Within r2SCAN+rVV10, a free-standing (100) film of 6 cation layers cut from polar orthorhombic (Pca21) HfO2 (polar axis c, with 1 × (O added as a peroxide) on each face per 25 Å² cell) (remark: not checked against measurements) is found to have an interlayer relaxation between cation layers 1 and 2 relative to the bulk (numbered from the surface, averaged over both faces) of 0.4 %, an interlayer relaxation between cation layers 2 and 3 relative to the bulk (numbered from the surface, averaged over both faces) of 0.7 % and an interlayer relaxation between cation layers 3 and 4 relative to the bulk (numbered from the surface, averaged over both faces) of 0.4 %.

Within transition-state theory on optB88-vdW//r2SCAN+rVV10, the reaction O-H* + Ru(EtCp)2 → O-Ru(EtCp)* + EtCpH (Ru(EtCp)2 = bis(ethylcyclopentadienyl)ruthenium) at a full inhibitor layer of dichlorodimethylsilane (bound by SiMe2Cl2 + H* → SiC2H6Cl* + HCl; 2.8 per nm²), less one molecule per cell, on a-SiO2 with an OH site density of 4.1 sites/nm² (at a gas pressure of 10 Pa, in a 1.45 nm² simulation cell) (remark: not checked against measurements; one patch of a glass that a learned potential made; the slab has a lower form; with estimated vibrations) is found to have an Arrhenius activation energy at 250 °C, relative to the adsorbed state of 2.42 eV, a lg(k/s⁻¹) for the reaction starting from the adsorbed state, 250 °C of -12.3, a log10 of the reverse rate constant in s⁻¹ at 250 °C of 7.0, an Arrhenius activation energy for desorption of the gaseous product at 250 °C of 0.79 eV, a decadic logarithm of the rate constant for release of the gaseous product from the surface in s⁻¹ at 250 °C of 10.1 and a lg of the reactive collision probability at the surface at 250 °C of -20.5.

Within r²SCAN, an O atom (bonded to 1 In, 1 Ga and 2 Zn; 2.93 Å from the defect) at interstitial H (charge +1; as a hydroxyl; nearest metals Zn at 2.4 Å, Zn at 2.5 Å, In at 2.6 Å, In at 2.8 Å and Ga at 3.3 Å) in a-InGaZnO4 cooled at a rate of 3 × 10¹² K/s (remark: not checked against measurements; a learned potential made the glass; without the cell's charged background, about 0.2 eV higher per unit of positive charge; with the core hole its sign may differ) is found to have an O 1s XPS binding energy shift (initial-state approximation) referenced to the mean of all O sites in the defect-free film of 0.24 eV and a change in the atom's initial-state O 1s binding energy on introducing the defect of -0.11 eV.

Within GGA-PBEsol, P21/c ZrO2 with 3.12% of the cations replaced by Sr and 3.12% by Mo (zero stress, one Zr30SrMoO64 special quasirandom structure (SQS)) is found to have an εr^S (static, mean) of 21.8, a minimum principal value of the static relative permittivity tensor at fixed strain of 17.6, an intermediate principal static κ at fixed strain of 22.9 and a highest principal component of the static clamped-strain permittivity of 24.9.

The reaction Mo(NMe2)4 → C8H23MoN4* + H* (by C-H scission; Mo(NMe2)4 = tetrakis(dimethylamido)molybdenum) at a full inhibitor layer of butanethiol (bound by BuSH → C4H9* + S* + ½ H2; 2.7 per nm²), less one molecule per cell, on clean W(110) (in-plane cell area 1.48 nm²) was studied in r2SCAN+rVV10 (remark: not checked against measurements), where its adsorbed-product state energy with respect to the isolated reactants equals -1.39 eV.

Within r2SCAN+rVV10//rev-vdW-DF2, nickel monoaluminide (100) in Pm-3m, cubic (outer planes as cut: Al/Ni/Al/Ni at depths of 0.0/1.4/2.9/4.3 Å) (remark: not checked against measurements) is found to have a surface energy σ (at mid-range chemical potentials) of 2.44 J/m².

Within r2SCAN+rVV10 on rescaled rev-vdW-DF2 geometries, atomic N on the stepped Ir(211) surface (N areal density 1.4 nm⁻², minimum-energy site) (remark: the same calculation in rev-vdW-DF2 missed its lab check on pure metals) is found to have a reaction energy ΔE of NH3(g) → N(ads) + 3/2 H2(g) (ΔE < 0 exothermic) of 0.26 eV.

zinc substituting for germanium in a free-standing black-phosphorus-like puckered GeS monolayer was studied in r2SCAN+rVV10 (remark: such values missed their lab check), where its acceptor ionization energy (0/−) equals 2.28 eV, its transition level ε(0/−) measured down from the CBM equals -0.30 eV and its charge-state transition energy E(0/-1) on the absolute vacuum scale equals -3.05 eV.